1. surface-hydroxylated (0001) α-Al2O3 (areal density of bridging OH = 15.3 nm⁻²), C atom (in a molecule with no bond to the surface; bonded to 3 H and Si; one of 3 alike) of intact adsorbed trimethyl(pyrrolidino)silane, adsorbed at an areal density of 0.73/nm²: PBEsol ΔSCF on r2SCAN+rVV10 geometries (remark: its lab check passed, but had no case like this) C 1s binding energy (referenced to the vacuum level of the adsorbate-free surface, calibrated to one measured line) 288.80 eV
2. amorphous oxide of In and Ga in the atomic ratio 1:2, In atom (neighbours O at 2.04, 2.15, 2.17, 2.31 and 2.34 Å; nearest metal Ga at 3.39 Å; 1.57 Å from the defect) at an O vacancy (charge +2; the missing O was bonded to 2 In and 1 Ga; nearest metals In at 1.6 Å, Ga at 2.6 Å, In at 2.6 Å, Ga at 3.1 Å and Ga at 3.6 Å): LAK ΔSCF on r2SCAN geometries (remark: not checked against measurements; a learned potential made the glass; includes a lasting rearrangement of the glass; without the cell's charged background, about 0.2 eV higher per unit of positive charge) In 3d chemical shift in binding energy, referenced to the average of all In sites in the defect-free film 0.61 eV
3. elementary step SiH3N(CH3)2* → SiH2N(CH3)2* + H* on CoSi2(111) (Si termination) with 1,4-diisopropyl-1,4-diazabutadiene pre-adsorbed at 0.7 per nm², 1.49 nm² cell, iPr-dad: 1,4-diisopropyl-1,4-diazabutadiene: optB88-vdW//rev-vdW-DF2 (remark: the same calculation in rev-vdW-DF2 missed its lab check on clean surfaces' barriers; the clean surface was searched harder than the layer; the saddle is mainly another motion than the bond's breaking; the clean surface's cell may differ in width; the clean surface's value is doubtful) ΔΔE_TS (covered − clean, each vs. gas phase) 0.07 eV
4. rutile SnO2 (P4_2/mnm), Re at the Sn position, net spin 0 μB at charge +3 and 1 μB at charge +2: DD-r2SCAN (remark: such values missed their lab check) E_em^vert (e⁻ capture, initial q = +3) 2.20 eV, Franck-Condon photoionization energy for hole release from charge +3 1.79 eV
5. hydroxyl-covered β-Ga2O3(010) slab with 5.8 terminal and 5.8 bridging OH per nm² of surface, F atom (bonded to Ga of the surface; accepting an H bond from O) of reacted HF (split into F (on Ga) and H2O (with OH from the slab, with no bond to the surface)), adsorbed at an areal density of 0.73/nm²: HSE06 ΔSCF on r2SCAN+rVV10 geometries (remark: not checked against measurements; other products may be lower) F 1s binding energy minus that of F bonded to H in gaseous HF -4.97 eV
6. adsorbate-free Mo(110), band of the antisymmetric deformation of CH3 bonded to N (the higher in wavenumber of 2 such; 2 modes per cell) at the reacting site before the step NMe2* → NMe* + CH3* (earlier: NMe2 is adsorbed alone), 1.1 nm² supercell: r2SCAN+rVV10 (remark: such values missed their lab check in r2SCAN+rVV10) intensity-weighted band center in the harmonic approximation 1477 cm-1, vibrational wavenumber in the harmonic approximation with hydrogen exchanged for deuterium 1069 cm-1
7. α-cristobalite SiO2(101) surface with 4.9 single silanol groups per nm², band of the bend of OH bonded to Si and Zr (mixed with the Si-O stretch of OH bonded to Si; one mode per cell) at the reacting site before the step Zr-O-H* + Hf(NMe2)4 → Zr-O-Hf(NMe2)3* + HNMe2 (earlier: ZrCl4 binds at O-H and loses Cl as HCl, then H2O replaces the grafted group's Cl with OH, releasing HCl (three times)), 1.6 nm² supercell: rev-vdW-DF2 (remark: not checked against measurements) integrated IR absorption intensity per cell, polarised along the surface normal 2.0 km/mol
8. gas-phase protonolysis WOF4 + CH3C(O)OH → WO(CH3C(O)O)F3 + HF: ωB97X-D3(BJ) length of the first reactant's tungsten–fluorine bond undergoing reaction 1.85 Å, Mayer bond order of the reacting W-F bond in the first reactant 1.02, Hirshfeld charge of W in the first reactant 1.01 e, length of the reacting H–O bond in the second reactant 0.97 Å, MBO(H–O) for the reacting bond in the second reactant 0.95
9. the aqueous cleavage of the Si-Br bond of Si(SiH3)3-Br (a cluster model of silicon after a halogen's etch) by water, no further explicit waters, etchant at 1 mol/L, direct path with no adduct: ωB97M-V/SMD//B3LYP-D4 (remark: this method missed its lab check) Gibbs free energy of the reactant complex relative to the separated reactants at 25 °C 14.9 kJ/mol, Gibbs free energy of the product complex relative to the separated reactants at 25 °C 45.5 kJ/mol
10. the transition state of the gas-phase ligand exchange Co(CH2CHCH2)(CO)3 + SiH2I2 → CoI(CO)3 + SiH2ICH2CHCH2, triplet path: ωB97X-D3(BJ) imaginary frequency ν‡ (absolute value) 208 cm-1, overall charge on the first reactant's atoms by Hirshfeld (stockholder) partitioning 0.09 e, N_α − N_β on the first reactant fragment 1.87
11. gaseous ZrF2(NH2), name: amidodifluorozirconium: G0W0@ωB97X-D3(BJ)//ωB97X-D3(BJ) (remark: not checked against measurements) binding energy of the occupied level numbered 1 from the HOMO, degenerate sets counted once 7.1 eV, binding energy of the occupied level numbered 2 from the HOMO, degenerate sets counted once 10.5 eV, binding energy of the occupied level numbered 3 from the HOMO, degenerate sets counted once 13.4 eV, binding energy of the occupied level numbered 4 from the HOMO, degenerate sets counted once 14.4 eV, binding energy of the occupied level numbered 5 from the HOMO, degenerate sets counted once 14.8 eV, binding energy of the occupied level numbered 6 from the HOMO, degenerate sets counted once 14.9 eV
12. tetragonal molybdenum disilicide (I4/mmm), Mo_Si-V_Si pair: r2SCAN + transition-state theory with r2SCAN vibrations (remark: this method missed its lab check on diffusion in compounds; a lower path may exist; uses lower magnetic states in which it wasn't relaxed) log10 of the defect diffusion coefficient along the c axis in cm²/s at 300 °C -29.8
13. c-indium oxide, Va_In-W_In, charge +1, spin 1/2, on the In site with 6 O at a mean 2.18 Å and the In site with 6 O at a mean 2.19 Å, about C1 symmetry, nucleus: O with 3 In at 2.16 to 2.30 Å, with the most spin: DD-PBE0 on HSE06 geometries (remark: this charge is never the stable one) ¹⁷O isotropic hyperfine coupling constant -43.1 MHz, anisotropic ¹⁷O hyperfine coupling constant b (A∥ = a + 2b) -128 MHz, electric quadrupole interaction constant eQV_zz/h of O-17 -14.2 MHz, spin density integrated over the atom's Voronoi cell 0.884 electrons
14. F⁻-mediated splitting of Ga(OH)F(H2O)-NHGa(OH)2(H2O) (GaN model cluster) at its Ga–N bond under aqueous conditions, 3 extra explicit H2O, [etchant] = 1 M, incoming ligand coordinates to the metal first: ωB97M-V/SMD//B3LYP-D4 (remark: this method missed its lab check; the change with temperature is unreliable; the metal has fewer neighbors than in many solids, so may react far more easily than its film; the metal may hold too few waters; ωB97M-V's barriers on metals are below measured ones; forms with a further bridge, which can be much lower, were left out) effective activation Gibbs energy at 80 °C (maximum rise above the lowest preceding minimum, reactants included) 56.7 kJ/mol, log10 of the per-bond transition state theory rate in s⁻¹ at 80 °C in 1 M etchant 4.5
15. Aurivillius-phase strontium bismuth tantalate (Cmc2_1), Pd_i defect, Δμ_i = 0 for all elements, relative to the elemental phases: DFT-HSE06 (remark: a lower state may be missing; a hybrid suits this metal reservoir poorly; not checked against measurements) E_f(q = 0, E_F = E_VBM) 2.40 eV
16. monoclinic zirconia, Sr_Zr-N_O, lowest-energy configuration for each charge state: DD-r2SCAN (remark: the supercell may bias an open shell's anisotropy; not checked against measurements) dE_f/dε_∥ ((001) biaxial strain, tension positive, charge state +2, E_F = E_VBM) -143 meV/%, strain derivative of the defect formation energy under uniaxial tension along [100], charge state +2, Fermi level at the VBM -68 meV/%
17. amorphous indium gallium zinc oxide with an atomic ratio of In:Ga:Zn = 1:2:1, O atom (bonded to 1 In, 1 Ga and 1 Zn; 2.81 Å from the defect) at an O vacancy (charge 0; the missing O was bonded to 2 Ga and 1 Zn; nearest metals Ga at 1.6 Å, Ga at 1.9 Å, Zn at 2.6 Å, Ga at 3.0 Å and Ga at 3.1 Å): LAK on r2SCAN geometries (remark: such values missed their lab check; a learned potential made the glass) ¹⁷O NMR quadrupolar coupling parameter C_Q 4.65 MHz
18. an O vacancy near the interface of amorphous SiO2 on β-Ga2O3(-201), 3.1 Å into the amorphous SiO2 from interface 2, at a site bonded to 2 Si: TASK (remark: one site in one model; includes a wider rearrangement of the stack; its rebonding leaves an atom further out short of a bond; not converged with the cell's size; the same calculation in HSE06 missed its lab check) effective correlation energy U (negative for negative-U behavior), charge state +1 -2.41 eV
19. H2O2/β-Si3N4(0001) (clean surface), molecular adsorption, coverage 0.67 nm⁻²: rev-vdW-DF2//r2SCAN+rVV10 (remark: not checked against measurements; the surface is metastable, as it has a lower form; at best metastable, as a reacted form is lower in r2SCAN+rVV10) adsorbate binding energy E_b (more negative = stronger binding) -1.82 eV
20. ZnInGaO4 (R3m), Re on In's site, ordered model, charge +1, 3 unpaired electrons, no free-carrier scattering, averaged over directions: PBEsol (partly with r2SCAN force constants) + T-matrix and Boltzmann transport (remark: the same calculation in r2SCAN missed its lab check on dopants that give free carriers; the defect's scattering is probably a little low; leaves out scattering by the defect's spin or reorientation; the real, disordered material conducts heat much less well) lattice thermal conductivity at 300 K for a defect concentration of 1 × 10¹⁷ cm⁻³ 22.7 W/(m·K), k_L (300 K, defect conc. 1e18 cm⁻³) 22.7 W/(m·K), lattice thermal conductivity at 300 K for a defect concentration of 1 × 10¹⁹ cm⁻³ 22.6 W/(m·K), lattice thermal conductivity κ_L (300 K, 1e20 defects/cm³) 21.2 W/(m·K), phononic thermal conductivity at 300 K with 1 × 10²¹ defects per cubic centimetre 15.5 W/(m·K)
21. [Zr(C2H4NO2)(C2H5NO2)(OH)(H2O)3]²⁺ complex in water, pentagonal bipyramidal, singlet, ligand bound by 1 amine N and 2 carboxyl O, protonated at amine N; ligand, in any protonation state: glycinate: B3LYP-D4/C-PCM with no outer waters maximum harmonic frequency ω_max 3858 cm-1
22. tetragonal Ta4N5 (I4/m), Bi_i defect: RPBE on r2SCAN geometries (remark: not checked against measurements; it pushes an atom of Ta off its site) Bi defect formation energy (reference: elemental bulk Bi) 7.70 eV
23. interstitial Si near the interface of Si4O5N2 on Si(001), 1.6 Å into the Si from interface 1, bonded to 1 N + 1 O + 1 Si at charge +2, bonded to 2 Si at charge -1: DFT-HSE06 (remark: one site in one model; the defect moves or rebonds away from this site; this method missed its lab check) one third of the trace of the 29Si hyperfine tensor A, atom with the most spin, charge state +1 -18.4 MHz
24. amorphous indium gallium zinc oxide with an atomic ratio of In:Ga:Zn = 2:1:2, Ga atom (bonded to 4 O; 3.50 Å from the defect) at interstitial H (charge -1; as a hydroxyl; nearest metals Zn at 2.3 Å, Zn at 2.4 Å, In at 2.4 Å, Zn at 2.5 Å and Ga at 3.3 Å): HSE06 on r2SCAN geometries (remark: such values missed their lab check; a learned potential made the glass; it may ionize in a larger cell; metals trap two of the electrons, and in HSE06 such forms are almost never as stable as charge +1) C_Q(⁷¹Ga) -11.5 MHz
25. fluorinated (-111) facet of m-HfO2 (θ_F = 18.3 nm⁻²), O atom (bonded to 2 H, and to Hf of the surface; donating an H bond to F) of intact adsorbed H2O, adsorbed at an areal density of 0.76/nm²: PBEsol ΔSCF on r2SCAN+rVV10 geometries (remark: not checked against measurements; the surface is metastable, as it has a lower form; a bond of the surface opens) ΔE_B(O 1s) relative to O bound to 2 H in H2O(g) 0.81 eV
26. cubic beryllium selenide (F-43m), under uniaxial tension along [111], all other stress components relaxed: DFT-r2SCAN volume change at 13.8% tensile strain 10.8 %, volume change at 15% tensile strain 12.0 %
27. supported Co_4 cluster on bare IrO2(110), lowest-lying isomer found, unreacted with the support: r2SCAN+rVV10 (remark: this method missed its lab check; may include a change of the surface itself; rests on an intact structure that is metastable against reacting with the surface; the thin slab distorts) energy to remove one atom from the cluster as an isolated adatom 0.72 eV
28. 1T-SnS2-monolayer-supported Ag6 cluster, lowest-lying isomer found, unreacted with the support: rev-vdW-DF2 (remark: the same calculation in r2SCAN+rVV10 missed its lab check) cluster binding energy per atom vs. separated adatoms on the surface (positive = bound) 0.22 eV, energy to remove one atom from the cluster as an isolated adatom 0.38 eV, energy per atom above the bulk-metal reference 0.84 eV, E_bind per atom, free-atom reference (positive = stable) 1.93 eV, reaction energy for dissociation into adsorbed fragments of 4 and 2 atoms 0.95 eV, reaction energy for dissociation into adsorbed fragments of 3 and 3 atoms 0.64 eV
29. KNbO3 (perovskite), epitaxial (001) film, 0% in-plane biaxial strain, R3m symmetry, axes a_pc ≤ b_pc: r2SCAN+rVV10 (remark: this method missed its lab check; the cell is polar, so this may be a frozen ferroelectric's response; r2SCAN+rVV10 missed a lab check of how strain shifts anatase's soft mode) ratio of the soft-mode dielectric strength to the ionic permittivity along a 0.72, fraction of the b-axis ionic permittivity due to the soft mode 0.72
30. amorphous indium gallium zinc oxide with an atomic ratio of In:Ga:Zn = 1:3:6, Ga atom (neighbours O at 1.80, 1.86 and 1.87 Å; nearest metal Zn at 2.62 Å; 2.28 Å from the defect) with the most spin in its sphere at an O vacancy holding one H (charge 0; as H on metal; the missing O was bonded to 2 Ga and 2 Zn; nearest metals Zn at 2.0 Å, Zn at 2.1 Å, Ga at 2.1 Å, Ga at 2.3 Å and Zn at 3.1 Å): HSE06 on r2SCAN geometries (remark: not checked against measurements; a learned potential made the glass; this method's Ga and In couplings were 30 to 70% too small in two measured radicals; the isotropic part lacks core polarization; this form is never the stable one in HSE06) isotropic average Tr(A)/3 of the ⁶⁹Ga hyperfine tensor 1436 MHz, principal value of A(⁶⁹Ga) with the smallest magnitude 1360 MHz, ⁶⁹Ga hyperfine principal value (intermediate in magnitude) 1365 MHz, gallium-69 principal hyperfine parameter A of largest magnitude 1583 MHz
31. Re at the Rh(111)/TiN(111) coincidence interface with Ti-terminated TiN, one solute atom per 1.00 nm², with TiN strained -0.4% and -0.4% to fit a 16:13 surface-cell match at 13.9° rotation: RPBE (remark: not checked against measurements; an idealized interface, with no sites tried inside the TiN) solute segregation energy to the lowest-energy site from a substitutional site in bulk Rh (negative if bound) 0.20 eV
32. normal Si-O bond at the orthorhombic Hf0.5Zr0.5O2(100)/amorphous SiO2 interface, 0.1 Å into the amorphous SiO2 from interface 2, total charge 0, reaction: among the atoms of Si-O + H2, a step that breaks Si-O and H-H and forms Zr-O, Si-H and O-H: DFT-HSE06 (remark: one path at one site in one model; a more direct path may be much lower; not checked against measurements) energy barrier from the initial state to the transition state 2.67 eV, reverse reaction barrier 0.84 eV